First-principles data

Li2CuBi (F-43m) by r2SCAN+D4 -> density of electronic states g(E) within roughly 0.2 eV on either side of the Fermi level 0.007 states/eV per atom
Y2IrNi3 (R-3m), cell parameters taken from Sc2IrNi3 by AM05 -> density of electronic states g(E) within roughly 0.2 eV on either side of the Fermi level 0.825 states/eV per atom
ZrTaAl4 (F-43m) by BEEF-vdW -> density of electronic states g(E) within roughly 0.2 eV on either side of the Fermi level 0.451 states/eV per atom
PtAu2Zn (P4mm), on the lattice of NiAu2Zn by r2SCAN meta-GGA -> density of electronic states g(E) within roughly 0.2 eV on either side of the Fermi level 0.248 states/eV per atom, direction-averaged Drude plasma frequency 7.342 eV, basal-plane Drude plasma energy ħω_p 6.919 eV, ħω_p,c 8.122 eV, orientation-averaged ρλ product 10.73 10⁻¹⁶ Ω m², ρ_0λ within the basal plane 11.54 10⁻¹⁶ Ω m²